Simulation summary

formula, symmetry, case, functional, theoretical band gap [eV]
SrAuGa2Sn, "Imm2, orthorhombic", "(100) surface plane, 6.5 Å thin film", GGA-PBEsol, 0.00
ZrVNb6, "Amm2, orthorhombic", -, HSE, 0.00
BaAu2SnSb, "I-4m2, tetragonal", -, HSE, 0.00
IrAsTe, "P21/c, monoclinic", -, r²SCAN, 0.32
NbMo3, "Immm, orthorhombic", -, HSE, 0.00
YSc2Pd3, "P4/mmm, tetragonal", "(110) surface plane, 4.7 Å thin film", r2SCAN+D3(BJ), 0.00
BeGeN2, -, "slab cut parallel to the (110) plane, around 7 Å in thickness, indices relative to the ordered structure's axes, outermost Be exchanged for Cd", HSE, 1.55
GaAl4N5, "I4/m, tetragonal", "(110) surface plane, 9.1 Å thin film", HSE, 3.23
TaNiGe, "Pnma, orthorhombic", "(001) surface plane, 7.1 Å thin film", HSEsol, 0.00
Zr5FePt2, Pbam, -, GGA-PBEsol, 0.00
hexagonal ZrO, "P-62m, hexagonal", "(10-10) surface plane, 7.6 Å thin film", HSE, 0.00
brannerite-type UTi2O6, -, "(110) surface plane, 3.4 Å thin film", r²SCAN, 1.11